{"compound": "Hf1 In1 Sc2", "space_group": "P4/mmm", "method": "r2SCAN", "density of states within about 0.4 eV of the Fermi level [states/eV per atom]": 0.918}
{"compound": "ordered Sr3Ga4.5Al6.5Zn", "space_group": "C2", "system": "middle pair", "method": "HSE06", "density of states within about 0.4 eV of the Fermi level [states/eV per atom]": 0.202}
{"compound": "Y2AgNi3Ge4", "space_group": "C222", "system": "Zn substituting for Ge (site 2 of 3), 1 in 12", "method": "HSEsol", "density of states within about 0.4 eV of the Fermi level [states/eV per atom]": 0.358}
{"compound": "Ag2 Au1 Pt1 (11-20) surface", "space_group": "R-3m", "system": "8.4 Å film", "method": "optB88-vdW", "work function [eV]": 4.53}
{"compound": "ReCr2O6", "space_group": "P42/mnm", "method": "HSE06", "remark": "doubtful: it includes the strain energy of another functional's geometry", "energy of formation [eV/atom]": -1.97}
{"compound": "Au1 Ga1 N2 Zr4 (11-20) surface", "space_group": "P-6m2", "system": "8.1 Å film", "method": "PBEsol", "work function [eV]": 3.21}
{"compound": "YSi2 (yttrium disilicide)", "space_group": "P6/mmm", "system": "Sb_Si defect, 1 in 24", "method": "r2SCAN", "density of states within about 0.4 eV of the Fermi level [states/eV per atom]": 0.492}
{"compound": "Ba5Ta4O15", "space_group": "P-3m1", "system": "Hf substituting for Ba (site 1 of 3), 1 in 5", "method": "r2SCAN", "remark": "doubtful", "substitution energy [eV]": 4.33}
{"compound": "ilmenite-type MgSnO3", "space_group": "R-3", "method": "PBEsol+D3", "remark": "doubtful: it includes the strain energy of another functional's geometry", "energy of formation [eV/atom]": -2.26}
{"compound": "Ga1 Ge10 Si6 Sn7", "space_group": "P1", "system": "middle pair", "method": "r2SCAN", "remark": "doubtful", "density of states within about 0.4 eV of the Fermi level [states/eV per atom]": 0.109, "interaction energy of the pair (negative for attraction) [eV]": 0.179}
{"compound": "Al1 P3 Si1 (001) surface", "space_group": "Pnma", "system": "6.1 Å film", "method": "HSE03", "electron affinity [eV]": 3.77}
{"compound": "ScFeAl2", "space_group": "P4/mmm", "system": "(110) surface, 8.3 Å film", "method": "r2SCAN", "mean distance to the nearest neighbour [Å]": 2.616, "distance between the film's outermost nuclei [Å]": 6.982, "shortest distance between two atoms [Å]": 2.488}